First-principles data

Calculations on the gas-phase reaction Mo(CO)5 + Si(OH)(OSiH3)3 → MoH(OSi(OSiH3)3)(CO)5 (second reactant: a molecular model of a lone silanol; surface modeled: silica) with PW6B95-D3(BJ)//ωB97X-D3(BJ) (remark: not checked against measurements; the product's new H bridges the metal and a ligand's carbon) yield a reaction enthalpy at 298 K of 15.6 kJ/mol. Calculations on the gas-phase dissociative electron attachment e⁻ + ZrF2(NH2) → ZrF2 + NH2⁻ with r2SCAN-D4//ωB97X-D3(BJ) (remark: not checked against measurements; a ground state's spin is unsure) yield a thermochemical threshold energy at 0 K of 3.93 eV. Calculations on polar orthorhombic (Pca21) HfO2 with In on 6.25% of the cation sites and compensating vacancies on 1.56% of the O sites ((001) film at +2% biaxial strain, one quasi-random Hf30In2O63 cell) with r2SCAN+rVV10 yield a density of 9.990 g/cm³ and an effective polar phonon frequency of 285 cm-1. Calculations on Pca2₁ ZrO2 with La on 6.25% and Nb on 6.25% of the cation sites (stress-free, one quasi-random Zr28La2Nb2O64 cell, single domain, axis 1 the long one and 3 along the polarization as counted from fluorite) with GGA-PBEsol (remark: not checked against measurements) yield a piezoelectric constant d33 of -3.4 pm/V, a piezoelectric constant d31 of -3.7 pm/V, a piezoelectric constant d32 of -2.5 pm/V, a piezoelectric constant d15 of -3.8 pm/V, a piezoelectric constant d24 of 11.2 pm/V and a piezoelectric constant d33,f of a clamped film (along c) of -5.45 pm/V. Calculations on the gas-phase ion-pair formation e⁻ + HfBr(NMe2) → Hf(NMe2)⁺ + Br⁻ + e⁻ with PBE0-D3(BJ)//ωB97X-D3(BJ) (remark: not checked against measurements; the spin-orbit correction may lower a closed shell slightly too much) yield a thermochemical threshold energy at 0 K of 7.19 eV. Calculations on Mo3Al2C (P4132) (r2SCAN structure) with LAK + Boltzmann transport with a constant relaxation time (remark: the same calculation in r2SCAN missed its lab check on Hall coefficients for a constant mean free path) yield an ordinary weak-field Hall coefficient at 295 K (negative if electron-like) of 12.6 ×10⁻¹⁰ m³/C. With r2SCAN + T-matrix and Boltzmann transport, we obtain for Mo incorporated on the Si sublattice in 3C-silicon carbide (F-43m) (charge +2, no free-carrier scattering, 1e20 defects/cm³, 300 K, relaxation-time approximation) (remark: this method missed its lab check on dopants that give free carriers; the defect's scattering is probably a little low; may not be converged in the phonon mesh) a phonon frequency (below which 50% of the heat is carried) of 1.9 THz and a phonon mean free path (below which 50% of the heat is carried) of 2500 nm. With r²SCAN, we obtain for ordered Sn-for-Si substitution (1 per 16 Si sites) in Si (silicon) (Fd-3m) (neutral Si15Sn cell of symmetry F-43m, in tension along [111], other stresses relaxed) a transverse strain (perpendicular to the load and to [1-10], at 15% tensile strain) of -1.6 %, a transverse strain (perpendicular to the load and to [1-10], at 17.5% tensile strain) of -1.8 %, a transverse strain (perpendicular to the load and to [1-10], at 20% tensile strain) of -2.0 % and a transverse strain (perpendicular to the load and to [1-10], at 22.5% tensile strain) of -2.1 %.